hexagonal SnGe in P63mc, no. 186 by PET-OMAD-S (machine-learned potential) -> relative energy vs. the P2/c polymorph -63.34 meV/atom
M-type LuTaO4 by DFT (PBE) (remark: doubtful: it includes the strain energy of another functional's geometry) -> relative energy vs. the P2/c polymorph 5.54 meV/atom